MgSc5Ir4 (P4/mmm) / TM (remark: doubtful: it includes the strain energy of another functional's geometry) / formation energy: -0.77 eV per atom
ZnCoFe, (110)-cut slab, about 10 Å thick, with nickel in place of the outermost cobalt / r2SCAN / density of states within about 0.2 eV of the Fermi level: 0.585 states/eV per atom / spin polarisation near the Fermi level: -49.69 % / largest spin moment on one atom: 3.012 μB
MgSr3O (Pm-3m) / rMGGAC / density of states within about 0.4 eV of the Fermi level: 0.627 states/eV per atom
CuY3Mg3Si2 (P-62m), neutral magnesium antisite on the silicon site, 27-site supercell / r2SCAN / density of states within about 0.4 eV of the Fermi level: 0.407 states/eV per atom
(110)-oriented ordered Pt2Ge0.2Si0.8 surface (C2/m), 10.7 Å slab / MS1 / work function: 5.08 eV
(010)-oriented Sn3AuSb surface (P21/c), 6.7 Å slab / PBEsol / surface energy: 0.40 J/m²
OsNbSb (F-43m) / HSE06 / calculated widest gap near the Fermi level: 0.976 eV / calculated gap between filled and empty levels: 0.976 eV
AlScY6N8 (P2/m), neutral nitrogen monovacancy (site 4 of 4), 32-site supercell / HSE06 / calculated widest gap near the Fermi level: 0.729 eV / calculated gap between filled and empty levels: 0.000 eV
MoPd4 (I4/m), neutral Pd-on-Mo antisite, 30-atom cell / HSE06 / density of states within about 0.4 eV of the Fermi level: 0.604 states/eV per atom
Al3GaB2As6 (P3m1), germanium-on-arsenic substitution (site 3 of 6), 1/24 substitution / PET-OMat-S (machine-learned potential) / substitution energy: 1.56 eV
(10-11)-oriented Rh3Mg2Ge2 surface (R-3m), 3.6 Å slab / r2SCAN / surface energy: 1.57 J/m²
Pd2Si (P-62m), Mn substituting for Si (site 1 of 2), 5.56% Mn / PBEsol / density of states within about 0.4 eV of the Fermi level: 0.276 states/eV per atom / spin polarisation near the Fermi level: 6.62 % / net spin moment of the cell: 4.551 μB / largest spin moment on one atom: 3.918 μB
Ga5Sr6N (R-3c), iron-on-gallium substitution (3-fold site), 1/10 substitution / PET-OMat-S (machine-learned potential) / substitution energy: 2.34 eV
GaCrAg2F8 (Cmmm) / PET-OMat-S (machine-learned potential) / bulk modulus: 47 GPa
AgLa3O6 (P2/m) / HSE06 (remark: doubtful) / calculated widest gap near the Fermi level: 2.528 eV
GaSiO3 (P-31m) / PBEsol / hole mass (harmonic mean over directions): 1.077 m_e